| Formula | Symmetry | Case | Functional | Difference between the largest and the smallest expansion along the cell's axes, from 300 K to 1200 K, in dynamics under a potential corrected by DFT [10⁻⁶/K] | Size of the mean linear thermal expansion from 300 to 1200 K [10⁻⁶/K] |
|---|---|---|---|---|---|
| tin vanadium oxide SnVO₄ | I4₁md | temperature: 1200 | PET-OMat corrected by r2SCAN | 3.3 | 9.4 |